First-principles data

Calculations on CSi<sub>3</sub>(100) (space group No. 42) (5.1 Å film) with PET-OMat-S (machine-learned potential) yield an E<sub>surf</sub> of 1.34 J/m². Calculations on a neutral H interstitial in IrNiSi2 (space group Pmn21) (32-atom cell, from the pure elements) with PET-OMat-S (machine-learned potential) yield a formation enthalpy of 0.62 eV. With GGA-PBE, we obtain for a lead-on-aluminum substitution in Ga<sub>3</sub>AlO<sub>6</sub> (space group No. 146) (1 in 4) a unit-cell parameter a of 5.086 Å, a c-axis length of 13.71 Å, an average bond length at the dopant site (6 nearest neighbors) of 2.277 Å and a relative change in volume per atom of 4.989 %. Calculations on the (101) surface of SrCu2As2 (space group I4/mmm) (11.6 Å film) with GGA-PBEsol yield an E<sub>surf</sub> of 0.77 J/m². With r²SCAN+D3(BJ), we obtain for a nanosheet of Sn<sub>4</sub>TeS<sub>3</sub>Se<sub>4</sub> (space group No. 156) (2 layers) (remark: doubtful) an ionization potential of 6.15 eV. In the lab, Ni (Fm-3m) shows a saturation moment per atom of 0.6 μB (bulk value). Calculations on hcp Ni with GGA-PBEsol yield a net magnetization of 0.67 μB per atom. With GGA-PBEsol, we obtain for the (11-20) surface of InGaNAs (space group P3m1) (3.7 Å film) an ionization potential of 5.37 eV. With PBE+D3(BJ), we obtain for a neutral Pt vacancy (next to 6 Se) in Pt2SSe2Te (space group P3m1) (24-atom cell, from the pure elements) (remark: doubtful: it relaxed to a cell whose proportions differ from the given one's by over 8%) a formation enthalpy of 2.32 eV. With PET-OMat-S (machine-learned potential), we obtain for CdHgSe<sub>2</sub> (space group No. 156) a volume per atom of 30.4 A^3/atom. Calculations on the (100) surface of Zr2N (space group P42/mnm) (8.1 Å film) with LDA yield a vacuum work function of 2.78 eV. With GGA-PBE, we obtain for a bismuth-on-tin substitution in a sheet of SnMgTiTe<sub>4</sub> (1 in 4) a density of states within about 0.4 eV of the Fermi energy of 0.538 states/eV per atom, a spin polarization near E<sub>F</sub> of 47.54 %, a net spin magnetisation per cell of 2.275 μB and a largest local spin magnetic moment μ<sub>spin</sub> of 0.610 μB. Calculations on NiFe(100) (space group No. 12) (4.1 Å film) with r²SCAN yield a density of states within about 0.2 eV of the Fermi energy of 0.877 states/eV per atom, a spin polarization near E<sub>F</sub> of -65.95 % and a largest local spin magnetic moment μ<sub>spin</sub> of 3.076 μB.